First-principles data

- stepped Si(001)-2x1:H surface, SB steps, no rebonding at the edge, reaction Si3H8(g) + H* → SiH3* + Si2H6(g) (exchange with a surface group; the molecule's Si atom gives one of its own H atoms to the leaving group, and takes the surface's) at a surface Si atom at a step's edge, surface supercell of 4.73 nm²: transition-state theory on ωB97M-V//r2SCAN+rVV10 (remark: not checked against measurements) log10 of the rate of crossing the barrier in s⁻¹ (from the gas at 1 Torr, per free site, 400 °C) -8.1, log10 of the rate of crossing the barrier in s⁻¹ (from the gas at 1 Torr, per free site, 600 °C) -5.9, log10 of the rate of crossing the barrier in s⁻¹ (from the gas at 1 Torr, per free site, 800 °C) -4.5, log10 of the rate of crossing the barrier in s⁻¹ (from the gas at 1 Torr, per free site, 1000 °C) -3.5, log10 of the rate constant of crossing the barrier in s⁻¹ (from the adsorbed state, 400 °C) 0.2, log10 of the rate constant of crossing the barrier in s⁻¹ (from the adsorbed state, 600 °C) 3.0